Computed values

At the r²SCAN+U level, Ca2MnF6 in P42/mnm (remark: the magnetic order is undecided) shows a maximum local magnetic moment of 4.29 Bohr magnetons, a saturation magnetization of 0.43 T and an energy advantage of parallel spin alignment over the best alternative arrangement of 0.0 meV per magnetic atom. At the DFT-r2SCAN level, CrLi6H8 in #225 shows a cell volume per atom of 9 Å^3/atom. At the DFT-r2SCAN level, Nb2GeC MAX phase in P63/mmc shows a bulk modulus B0 of 206 GPa. According to AFQMC on cohesion (with the RPA's size correction), AlSb has an AFQMC atomization energy per atom of 3.49 eV atom⁻¹ and a proportion of the cohesion energy arising from correlation effects of 47 %. In experiments on AlSb (F-43m), the cohesive energy is 160 kcal/mol, or 3.47 eV per atom. At the DFT-PBEsol level, hexagonal TaB2 shows a formation energy from the elements of -0.7 eV atom⁻¹. When TaB2 (P6/mmm) is measured, the formation enthalpy is -52 kcal/mol (hexagonal). At the DFT-r2SCAN level, Al2ZnMo in #139 shows a cell volume per atom of 15 Å^3/atom. At the DFT-r2SCAN level, Al3V8 in #12 shows a formation energy from the elements of -0.2 eV atom⁻¹. At the DFT-r2SCAN level, Ir6MnRe in #123 shows a maximum local magnetic moment of 3.68 Bohr magnetons, a saturation magnetization of 0.00 T, a magnitude of the spin polarisation P at the Fermi energy of 0.00 % and an energy advantage of parallel spin alignment over the best alternative arrangement of -27 meV per magnetic atom. According to DFT-r2SCAN, the (021) surface of Zr2Ni3Ga5 in Cmc21 (no spin) has a surface energy γ of 1.7 J m⁻². At the DFT-r2SCAN level, ordered V3W1.5Mo0.5 in #11 shows a maximum local magnetic moment of 0.93 Bohr magnetons, a saturation magnetization of 0.11 T, a magnitude of the spin polarisation P at the Fermi energy of 24 % and an energy advantage of parallel spin alignment over the best alternative arrangement of 15 meV per magnetic atom. According to DFT-r2SCAN, the (110) surface plane of Heusler ZnCo2Ge has a surface energy γ of 1.5 J m⁻². According to DFT-r2SCAN, the (112) surface of Ni2MnGa in I4/mmm has an E_vac − EF of 4.7 eV.